{"compound": "Ti2PdSi2", "space_group": "P4/mbm", "system": "(100) slab, film 12.4 angstroms in thickness", "method": "DFT-r2SCAN", "work function [eV]": 3.73}
{"compound": "akimotoite (MgSiO3)", "space_group": "R-3", "system": "Ag(Si), 1 of 8 replaced", "method": "DFT-r2SCAN", "a [Å]": 4.803, "c [Å]": 13.61, "mean distance between the dopant and its 6 nearest neighbours [Å]": 2.042, "relative change in volume per atom [%]": 3.434}
{"compound": "IrRhZnSn", "space_group": "F-43m", "method": "TM", "near-Fermi-level density of states (DOS, window half-width ≈ 0.2 eV) [states/eV per atom]": 0.541, "Fermi velocity averaged over the Fermi surface [10⁵ m/s]": 3.853}
{"compound": "Ga3AlN3P", "space_group": "Pm", "system": "N(i)^{×}, 32-atom supercell", "method": "revPBE0", "remark": "doubtful", "calculated width of the largest electronic gap close to EF [eV]": 1.150}
{"compound": "Y6NiBr10", "space_group": "P-1", "method": "r2SCAN+rVV10", "volume per atom [Å³ per atom]": 30.2}
{"compound": "TiSi7C8", "space_group": "Cm", "system": "V(C)^{×} (site 1 of 8), 32-atom supercell", "method": "DFT-r2SCAN", "calculated width of the largest electronic gap close to EF [eV]": 1.034, "calculated occupied-unoccupied gap [eV]": 0.000}
{"compound": "delafossite LaCuO2", "space_group": "R-3m", "system": "Pd substituting for Cu, 1 in 8", "method": "optPBE-vdW", "ΔE_sub [eV]": 1.50}
{"compound": "Ta2ReS5Se", "space_group": "Cm", "system": "S(Se)^{×}, 36-atom supercell", "method": "OFR2", "near-Fermi-level density of states (DOS, window half-width ≈ 0.4 eV) [states/eV per atom]": 0.410}
{"compound": "La2GeI2", "space_group": "P-3m1", "system": "sheet, 3 layers", "method": "HSE06+D3(BJ)", "IP [eV]": 5.18}
{"compound": "Cr3Pd7", "space_group": "C2/m", "system": "(110) surface, 14.9 Å film", "method": "DFT-r2SCAN", "remark": "not the ground state", "nearest-neighbor distance averaged over all atoms [Å]": 2.639, "slab thickness d between the centres of the outermost atoms [Å]": 14.18, "shortest interatomic distance [Å]": 2.553}
{"compound": "RhPd", "system": "(11-20) film, about 10 Å thick, with Pt for the outermost Pd", "method": "DFT-HSE06", "near-Fermi-level density of states (DOS, window half-width ≈ 0.2 eV) [states/eV per atom]": 0.990}
{"compound": "AgNCO", "space_group": "P21/m", "method": "PBE0", "calculated width of the largest electronic gap close to EF [eV]": 5.221, "calculated occupied-unoccupied gap [eV]": 5.221}
{"compound": "RbLi2F3", "space_group": "I4/mmm", "system": "(100) slab, film 5.8 angstroms in thickness", "method": "HISS", "conduction band minimum below the vacuum level [eV]": 0.74}
{"compound": "ordered Hf0.5Ti0.5SSe", "space_group": "Pm", "system": "isolated sheet, 3L", "method": "DFT-r2SCAN", "IP [eV]": 5.79}
{"compound": "MgAg2Cu", "space_group": "I4/mmm", "method": "EAM (force field)", "modulus of rigidity (Hill average) [GPa]": 18.75, "VRH Young's modulus [GPa]": 52.93, "elastic constant C11 [GPa]": 108.5, "elastic constant C12 [GPa]": 104.2, "elastic constant C13 [GPa]": 88.13, "elastic constant C33 [GPa]": 117.0}
{"compound": "L12 TiIr3", "system": "(111) slab, film 8.9 angstroms in thickness", "method": "DFT (LDA)", "near-Fermi-level density of states (DOS, window half-width ≈ 0.2 eV) [states/eV per atom]": 1.183}
{"compound": "Bi2S2Se", "space_group": "R-3m", "system": "sheet, 1 layer", "method": "DFT (LDA)", "conduction band minimum below the vacuum level [eV]": 5.51}
{"compound": "Ta2BSe2", "system": "P substituting for Se in a sheet, 1 in 14", "method": "DFT-r2SCAN", "near-Fermi-level density of states (DOS, window half-width ≈ 0.4 eV) [states/eV per atom]": 0.314}
{"compound": "ZrTi2In5", "space_group": "I4/mmm", "system": "V(In)^{×} (next to 6 In, 4 Ti and 2 Zr), 32-atom cell, chemical potentials of the pure elements", "method": "PET-MAD-S 1.6 (machine-learned potential)", "energy of formation [eV]": 1.67}
{"compound": "hexagonal-diamond Ge", "system": "Be(Ge), 6.25% Be-doped", "method": "DFT-PBEsol", "spectral reflectance at 589 nm [%]": 42.93, "index of refraction at 589 nm": 4.441, "optical constant k at λ = 589 nm": 1.234, "index of refraction at 193 nm": 0.840, "optical constant k at λ = 193 nm": 2.485}
{"compound": "Co4ZnAl5", "space_group": "P4/mmm", "system": "(110) surface, 8.0 Å film", "method": "DFT-r2SCAN", "work function [eV]": 4.81}
{"compound": "Ag4CuPd5", "space_group": "Amm2", "method": "EAM (force field)", "modulus of rigidity (Hill average) [GPa]": 40.38, "VRH Young's modulus [GPa]": 110.9, "ω_max(Γ) of the simulation cell [cm-1]": 202.7, "enthalpy of mixing ΔH_mix from the I4/mmm end members Ag2Cu3 and Ag2Pd3 [meV/atom]": -1.768, "VRH Poisson's ratio": 0.374, "polycrystalline longitudinal elastic wave velocity vl [km/s]": 4.240}
{"compound": "BaSbAs", "space_group": "P21/m", "system": "La substituting for Ba, 1 in 8", "method": "DFT-r2SCAN", "near-Fermi-level density of states (DOS, window half-width ≈ 0.4 eV) [states/eV per atom]": 0.273}
{"compound": "NbMoN", "space_group": "P4/nmm", "method": "DFT (LDA)", "near-Fermi-level density of states (DOS, window half-width ≈ 0.2 eV) [states/eV per atom]": 0.310}
{"compound": "Ni2Nb4S8TeSe3", "space_group": "P1", "method": "r2SCAN+D3(BJ)", "enthalpy of mixing ΔH_mix from the C2/m end members NiNb2S4Se2 and NiNb2S4Te2 [meV/atom]": 0.508}
{"compound": "LaGa2Al4", "space_group": "Cmmm", "system": "(100) slab, film 4.2 angstroms in thickness", "method": "DFT-r2SCAN", "work function [eV]": 4.04}
{"compound": "KInO2", "space_group": "P63/mmc", "system": "(11-20) surface, 6.6 Å film", "method": "DFT-HSE06", "calculated minimum direct band gap [eV]": 3.332}
{"compound": "Zr4RhGa", "space_group": "I422", "system": "(100) slab, film 13.3 angstroms in thickness", "method": "DFT-PBEsol", "surface energy per unit area [J m⁻²]": 2.03}
{"compound": "ordered Ga0.875Al0.125Te0.25Se0.75", "space_group": "P3m1", "system": "As(Se) (site 5 of 6), 1 of 18 replaced", "method": "r2SCAN+D3(BJ)", "calculated width of the largest electronic gap close to EF [eV]": 0.669, "calculated occupied-unoccupied gap [eV]": 0.000}
{"compound": "MnAl6", "space_group": "Cmcm", "system": "Li substituting for Mn, 1 in 4", "method": "optB88-vdW", "near-Fermi-level density of states (DOS, window half-width ≈ 0.4 eV) [states/eV per atom]": 0.374}
{"compound": "ordered In0.5Ga0.25Al0.25Sb", "space_group": "Pm", "system": "V(Sb)^{×} (site 7 of 8), 32-atom cell, chemical potentials of the pure elements", "method": "r2SCAN+SOC", "remark": "doubtful: it includes the strain energy of another functional's geometry", "energy of formation [eV]": 2.39}
{"compound": "InAl2NP2", "space_group": "I-4m2", "method": "MACE-MPA-0+D3(BJ) (machine-learned potential)", "modulus of rigidity (Hill average) [GPa]": 37.69, "VRH Young's modulus [GPa]": 101.3, "elastic constant C11 [GPa]": 177.0, "elastic constant C12 [GPa]": 67.67, "elastic constant C13 [GPa]": 90.51, "elastic constant C33 [GPa]": 129.8}